DFT results

Within HSE06, a Se-on-S substitution (5-fold site) in BaLaAgS3 (Cmcm) (1/18 substitution) (remark: doubtful: it includes the strain energy of another functional's geometry) is found to have a substitution energy of 0.08 eV.

Within HSE06, a Sc-on-Zr substitution in YZrZn (Cmcm) (1/12 substitution) is found to have a substitution energy of -0.21 eV.

Within HSE06, a Nb-on-vanadium substitution in VMoPtNi (Pmmm) (1/8 substitution) is found to have a substitution energy of 0.01 eV.

Within HSE06, an As-on-S substitution (site 4 of 5) in Cd4Hg3S5Se2 (Cm) (1/15 substitution) (remark: doubtful: it includes the strain energy of another functional's geometry) is found to have a substitution energy of 1.77 eV.

Al substituting for Ga in GaPSe3Te (P1) (1 in 6) was studied in HSE06 (remark: doubtful: it includes the strain energy of another functional's geometry), where its substitution energy equals -0.59 eV.

Within r2SCAN+rVV10, an Ag-on-Au substitution (14-fold site) in Ca4Au3Sb (I4/mmm) (1/12 substitution) (remark: doubtful: it includes the strain energy of another functional's geometry) is found to have a substitution energy of 0.90 eV.

A Sn-on-Pd substitution in padmaite (PdBiSe) (1/8 substitution) was studied in r2SCAN, where its substitution energy equals 1.07 eV.

Ni substituting for Au in MnPd9Au2 (P4/mmm) (1 in 8) was studied in r2SCAN+rVV10 (remark: doubtful: it includes the strain energy of another functional's geometry), where its substitution energy equals 0.44 eV.

Zn substituting for Cu in Ba2RhCu2 (R-3m) (1 in 14) was studied in HSE06, where its substitution energy equals -0.33 eV.

An I-on-Te substitution in CuAlSTe (Cc) (1/10 substitution) was studied in HSE06 (remark: doubtful: it includes the strain energy of another functional's geometry), where its substitution energy equals 2.13 eV.

Within PBEsol, a vanadium-on-Ru substitution (site 1 of 2) in PbSnRu2O6 (R3) (1/6 substitution) (remark: doubtful) is found to have a substitution energy of -4.55 eV.

A Pb-on-Sn substitution in Zr6IrSn2 (P-62m) (1/6 substitution) was studied in MACE-MPA-0 (machine-learned potential), where its substitution energy equals 0.85 eV.

A Sb-on-Pt substitution in L12 Pt3In (1/24 substitution) was studied in SevenNet-l3i5 (machine-learned potential), where its substitution energy equals 0.72 eV.

Within TM, an As-on-Si substitution (8-fold site) in LaRh6Si4 (P-6m2) (1/12 substitution) (remark: doubtful: it includes the strain energy of another functional's geometry) is found to have a substitution energy of 0.56 eV.

A Fe-on-Pd substitution (site 2 of 3) in RhPd3Te6 (R3) (1/12 substitution) was studied in MACE-MPA-0 (machine-learned potential), where its substitution energy equals 0.99 eV.

A Bi-on-Si substitution in beta-ZrSi (1/12 substitution) was studied in HSE06, where its substitution energy equals 3.07 eV.

Within r2SCAN, a Zn-on-In substitution in wolframite-type InVO4 (P2/c) (1/4 substitution) is found to have a substitution energy of 2.53 eV.

Within LDA, a Bi-on-Sn substitution (site 3 of 3) in Ni5Sn7 (I4mm) (1/21 substitution) (remark: doubtful: it includes the strain energy of another functional's geometry) is found to have a substitution energy of 0.84 eV.

A Pb-on-Sn substitution (site 3 of 3) in Sn3Ge2Si7 (P3m1) (1/9 substitution) was studied in SCAN+rVV10 (remark: doubtful: it includes the strain energy of another functional's geometry), where its substitution energy equals 0.59 eV.

A Cd-on-In substitution in Ba2AuInO4 (P4/mmm) (1/4 substitution) was studied in PET-OMat-S (machine-learned potential), where its substitution energy equals 2.12 eV.

A Lu-on-Y substitution (next to 6 S) in Y6Se2S3 (C2/m) (1/18 substitution) was studied in HSE06, where its substitution energy equals 0.44 eV.

In substituting for Ru in RuB2 (Pmmn) (1 in 8) was studied in BEEF-vdW (remark: doubtful: it includes the strain energy of another functional's geometry), where its substitution energy equals 5.07 eV.

Within r2SCAN, an As-on-Bi substitution (site 2 of 2) in SrBiO3 (C2/c) (1/8 substitution) is found to have a substitution energy of -0.90 eV.

A Zr-on-Hf substitution (site 3 of 3) in Hf5TiC6 (P4/mmm) (1/20 substitution) was studied in vdW-DF2, where its substitution energy equals 0.16 eV.